DFT results

With PBEsol ΔSCF on r2SCAN+rVV10 geometries, we obtain for a surface Mo atom (bonded to O and 10 Mo, and to 2 F of the adsorbate; 1.1 Å below the adsorbate-free surface's top heavy atom) beside reacted ClF3 (split into Cl (on Mo) and 3 × F (on Mo)) on Mo(110)-(2×1) with 0.5 ML of O in threefold hollow sites (adsorption density 0.89 nm⁻²) (remark: its lab check passed, but had no case like this; other products may be lower) a Mo 3d5/2 binding energy (referenced to the Fermi level, calibrated to one measured line) of 228.51 eV and a ΔBE(Mo 3d5/2) vs. the substrate peak of 0.61 eV.

Calculations on a Mo atom (bonded to 5 Cl, and to 3 Rh of the surface) of intact adsorbed MoCl5 on bare Rh(111) (coverage 1.01 per nm²) with r2SCAN ΔSCF on r2SCAN+rVV10 geometries (remark: its lab check passed, but had no case like this; includes a rearrangement of the slab; its calibration, in a metal, may not carry over; about the mean of a spin-split line; less sure for a transition metal in a compound) yield a Mo 3d5/2 binding energy (referenced to the Fermi level, calibrated to one measured line) of 228.77 eV.

Calculations on a Mo atom (bonded to O and 4 Cl, and to O of the surface) of intact adsorbed MoOCl4 on Ir(111)-(2×2) with 0.25 ML of O in fcc sites (adsorption density 0.98 nm⁻²) with r2SCAN ΔSCF on r2SCAN+rVV10 geometries (remark: its lab check passed, but had no case like this; its calibration, in a metal, may not carry over; at best metastable, as a reacted form is lower; less sure for a transition metal in a compound) yield a Mo 3d5/2 binding energy (referenced to the Fermi level, calibrated to one measured line) of 229.87 eV.

Calculations on a Mo atom (bonded to 1 C at 1.96 Å, 1 O at 2.22 Å and 6 Mo at 2.58 to 3.31 Å; bonded to the added C; in the electrode's outer plane) at interstitial C (0.3 Å outside the electrode's outer plane) in a stack of Mo(110)/a-SiO2/Mo(110) MIM structure with 1.8 added oxygen atoms per nm² with LAK ΔSCF on r2SCAN geometries (remark: atoms' shifts narrowly missed their lab check; one small model of the interface; the stack has a lower, rebuilt form) yield a Mo 3d5/2 BE (vs. EF, calibrated to one measured line) of 228.14 eV and a shift in the molybdenum 3d binding energy from its average in the interior of the electrode in the structure without the defect of 0.02 eV.

Calculations on a Mo atom (bonded to 6 F, and to O of the surface) of intact adsorbed MoF6 on hydroxylated wurtzite ZnO(0001) (5.6 bridging OH/nm²) (adsorption density 0.92 nm⁻²) with PBEsol ΔSCF on r2SCAN+rVV10 geometries (remark: its lab check passed, but had no case like this; the slab has an unscreened polarization field; partly dissociated, with a bond stretched by over 18%; the slab's own field lowers the top's lines by roughly 0.2 eV against the substrate's; its calibration, in a metal, may not carry over; a bond of the surface opens; less sure, as electrons probably drifted into a level that the hole pulls down; functionals disagree widely; less sure for a transition metal in a compound) yield a binding energy Eb of the molybdenum 3d5/2 level with respect to the vacuum level of the surface without adsorbates (calibrated to one measured line) of 236.33 eV.